Computed values

a Si vacancy near the interface of SiO2 on 4H-SiC(11-20), 2.2 Å into the 4H-SiC from interface 2, at a site bonded to 4 C by HISS (remark: one site in one model; a metastable level in HSE06; the defect moves or rebonds away from this site; includes a wider rearrangement of the stack; the same calculation in HSE06 missed its lab check) -> Et − Ev (+1/0), 4H-SiC 2.97 eV, Et − Ev (0/-1), 4H-SiC 2.37 eV
CrB-type VB, structure optimized with r2SCAN, axes chosen so that b > a > c by PBEsol + Boltzmann transport with a constant mean free path (remark: the same calculation in r2SCAN missed its lab check) -> ordinary RH at 295 K (H ∥ a, low-field limit, negative if electron-like) -5.48 ×10⁻¹⁰ m³/C, normal Hall coefficient at 295 K (low field along b, negative for n-type conduction) -2.90 ×10⁻¹⁰ m³/C, 295 K low-field ordinary Hall coefficient (B along c, electrons negative, holes positive) -8.03 ×10⁻¹⁰ m³/C, direction-averaged ordinary low-field Hall coefficient RH at 295 K (negative for electrons) -5.47 ×10⁻¹⁰ m³/C
wurtzite Al₀.₇₅Sc₀.₂₅N:O with 12.5% anion-site substitution and 4.17% of cation sites vacant for charge compensation, cell and ions relaxed to zero stress, one Al₃₄Sc₁₂N₄₂O₆ SQS cell, single ferroelectric domain by hybrid DFT (HSE06) (remark: not checked against measurements) -> 33 component of the piezoelectric stress tensor e 2.00 C m⁻², 31 component of the piezoelectric stress tensor e -0.58 C m⁻², 15 component of the piezoelectric stress tensor e -0.23 C m⁻², thin-film piezoelectric stress constant e31,f (clamped) -1.58 C m⁻²
Ga⁺ + F + 2e⁻ channel of gas-phase GaF electron ionization by B2GP-PLYP-D3(BJ)//ωB97X-D3(BJ) (remark: not checked against measurements) -> thermodynamic threshold (T = 0 K) 11.93 eV
InGaZnO₄ (amorphous, low density, 5.24 g/cm³), O atom (bonded to 1 In and 2 Ga; to 1 In, 2 Ga and 1 Zn without the defect; 3.98 Å from the defect) at an O vacancy holding two H (charge 0; as two H on metals; the missing O was bonded to 2 In and 2 Zn; nearest metals In at 1.9 Å, In at 2.2 Å, Zn at 2.3 Å, Zn at 2.3 Å and Ga at 3.4 Å) by DFT (r2SCAN) (remark: not checked against measurements; a learned potential made the glass; with the core hole its sign may differ) -> initial-state chemical shift of the O 1s binding energy from its mean in the defect-free film 0.24 eV, change in the atom's initial-state O 1s binding energy on introducing the defect -0.06 eV
amorphous In-Ga-Zn oxide (In:Ga:Zn = 1:1:2), In atom (with a share of the trapped electrons; neighbours O at 2.16, 2.19, 2.30, 2.56 and 2.57 Å; nearest metal Zn at 2.77 Å; 2.01 Å from the defect) at an O vacancy (charge 0; the missing O was bonded to 2 In and 2 Zn; nearest metals Zn at 1.7 Å, In at 2.0 Å, In at 2.1 Å, Zn at 2.4 Å and In at 3.2 Å) by DFT (r2SCAN) (remark: not checked against measurements; a learned potential made the glass; with the core hole its sign may differ) -> initial-state chemical shift of the In 1s binding energy from its mean in the defect-free film 0.49 eV, change in the atom's initial-state In 1s binding energy on introducing the defect 0.38 eV
SrTiO₃ perovskite, (111) film clamped to the lattice of SrIrO3, space group Cc, pseudocubic axes a ≤ b ≤ c by PBEsol on r²SCAN+rVV10 geometries (remark: not checked against measurements) -> site-averaged aa component of the O Born effective charge tensor -3.14 e, average Born effective charge of O along the b axis -3.16 e, mean cc component of the Born effective charge tensor of O -3.16 e
SiHI₂* → SiI₂* + H* on the Ni/Si-terminated NiSi(010) surface (lattice parameters b < a < c) by RPBE//rev-vdW-DF2 (remark: not checked against measurements; a bond is so stretched that an adsorbate may be little more than its pieces) -> ΔrE for separately adsorbed species -0.89 eV
intrinsic (111) stacking fault in compositionally disordered zinc-blende In₀.₂₅Ga₀.₇₅P, solute atoms not allowed to segregate by DFT (r2SCAN) -> increase in separation across the fault, along the fault normal 0.028 Å
monoclinic HfO2 in P21/c, F on O's site next to a vacancy of O, on the O site with 4 Hf neighbours at a mean 2.20 Å and the O site with 3 Hf neighbours at a mean 2.08 Å, net spin 0 μB at charge -1 and 1 μB at charge -2 by hybrid DFT (HSE06) (remark: a lower electronic state was found; the host also self-traps holes; such values missed their lab check) -> spectral width of the emission at T = 0 K (h⁺ capture, initial q = -2) 0.45 eV
B_Ta substitutional defect in amorphous Ta₃₆Si₁₄N₅₀, arithmetic mean over sites by DFT (r2SCAN) (remark: not checked against measurements; a learned potential made the glass; some hops differ from the host atom's; only 1 site gave a value; sites were chosen for an easy hop of the host's atom) -> binding energy to a neighboring Ta vacancy (positive = attractive) -0.02 eV, Ea(vacancy hop) − Ea(Ta self-hop), from barrier difference minus vacancy binding -0.28 eV
the reaction CH3* → CH2* + H* on Si-terminated tetragonal MoSi2(112) by rev-vdW-DF2 (remark: the surface itself rearranges) -> length of the breaking C-H bond in the transition state 1.71 Å, ν_imag of the transition state (magnitude, slab frozen) 801 cm^-1, total net Bader charge of the adsorbed species in the TS geometry -1.10 e, zero-point energy correction to the forward activation energy -0.14 eV
C in Fd-3m, No. 227, As_C center, ground-state configuration in each charge state by DFT (r2SCAN) (remark: one charge would lose its carrier to a band) -> trap level Et − Ev (1+/0) 4.42 eV, linear pressure coefficient of ε(+1/0) − E_VBM 5 meV/GPa, pressure coefficient of the depth of the (+1/0) charge transition level below the conduction band edge 0 meV/GPa
Si₀.₅Ge₀.₅(100)-2×1 with one H per dimer atom, post-adsorption of 1.6 HF/nm², simulation cell with a 1.23 nm² cross-section parallel to the surface by r²SCAN+rVV10 (remark: a rebuilt layer, which a real surface needn't reach; one random arrangement of the alloy) -> mean net atomic charge (Bader) of added H with 1 Si neighbors -0.67 e, mean bonded H-Si interatomic distance, added H attached to 1 Si 1.494 Å
rutile NbO₂ in P4₂/mnm, No. 136, after r2SCAN structural relaxation by r²SCAN + spin-orbit coupling (remark: the lattice has imaginary phonons at 295 K in one or more functionals) -> average Fermi velocity 4.87 ×10⁵ m/s
amorphous Al2O3 with 7.2 OH per nm², reaction O-H* + AlMe2(OiPr) → O-AlMe(OiPr)* + CH4 (AlMe2(OiPr) = isopropoxodimethylaluminium) at a full inhibitor layer of acetylacetone (enol) (bound by Hacac + OH* → C5H7O2* + H2O; 3.6 per nm²), less one molecule per cell,, 1.11 nm² cell, gas at 10 Pa by transition-state theory on r²SCAN+rVV10 (remark: not checked against measurements; one patch of a glass that a learned potential made; the slab has a lower form; with estimated vibrations) -> log10 of the net rate per site in s⁻¹ at 150 °C, for this reaction in the absence of competing ones 2.3, log10 of the net rate per site in s⁻¹ at 250 °C, for this reaction in the absence of competing ones 1.4, log10 of the net rate per site in s⁻¹ at 350 °C, for this reaction in the absence of competing ones 0.8